Ge8SSe3Te4 (space group Pm), As substituting for Te (site 4 of 4), 1 in 8
functional: DFT (LDA)
remark: doubtful: it includes the strain energy of another functional's geometry
substitutional energy: 0.42 eV

Ba4SrGaAl5 (space group P-6m2), Ga-site Zn, 1/4 substitution
functional: DFT (r2SCAN)
substitutional energy: 0.69 eV

L12 VIr3, Ir-site W, 1/24 substitution
functional: DFT (r2SCAN)
substitutional energy: 0.75 eV

Pd5Au2Cu (space group I4/mmm), Pd-site Pt (next to 4 Au and 8 Pd), 1/20 substitution
functional: PET-OMAD-S (machine-learned potential)
substitutional energy: 0.02 eV

In3GaSe4 (space group P-6m2), S substituting for Se (site 1 of 4), 1 in 24
functional: DFT (LDA)
remark: doubtful: it includes the strain energy of another functional's geometry
substitutional energy: -0.20 eV

Mo5Sb4 (space group I4/m), Sb-site Pb, 1/12 substitution
functional: DFT-PBEsol
substitutional energy: 0.94 eV

Hf3Ti3C2N4 (space group P3m1), Hf-site Nb (site 2 of 3), 1/12 substitution
functional: PET-OMat-S (machine-learned potential)
substitutional energy: 1.52 eV

Mg2Hf2Pt3 (space group R3m), Mg-site Pb (13-fold site), 1/8 substitution
functional: DFT (r2SCAN)
substitutional energy: 1.62 eV

LaAuZn2Si (space group C2), Si-site Sb, 1/5 substitution
functional: SOGGA11
remark: doubtful: it includes the strain energy of another functional's geometry
substitutional energy: -0.44 eV

W4Mo (space group I4/m), Mo-site Pb, 1/5 substitution
functional: rev-vdW-DF2
remark: doubtful: it includes the strain energy of another functional's geometry
substitutional energy: 3.87 eV

GeAs2Te4 (space group R-3m), Cl substituting for Ge, 1 in 4
functional: DFT (LDA)
remark: doubtful: it includes the strain energy of another functional's geometry
substitutional energy: -0.02 eV

Cs2HfBrI5 (space group I4mm), Sr substituting for Cs, 1 in 8
functional: hybrid DFT (HSE06)
remark: doubtful: it includes the strain energy of another functional's geometry
substitutional energy: 1.02 eV

Mg5P8 (space group C2/m), Mg-site Sc (site 3 of 3), 1/10 substitution
functional: optB88-vdW
remark: doubtful: it includes the strain energy of another functional's geometry
substitutional energy: -1.01 eV

MgTiCu4In2 (space group P4/mmm), Cu-site Pt, 1/16 substitution
functional: DFT-PBEsol
substitutional energy: -1.24 eV

Ga2Al3P4Sb (space group Imm2), As substituting for P (site 3 of 4), 1 in 12
functional: TM
remark: doubtful: it includes the strain energy of another functional's geometry
substitutional energy: 0.18 eV

In6P5As (space group P-4m2), P-site Sb (site 2 of 3), 1/10 substitution
functional: DFT (LDA)
remark: doubtful: it includes the strain energy of another functional's geometry
substitutional energy: 0.50 eV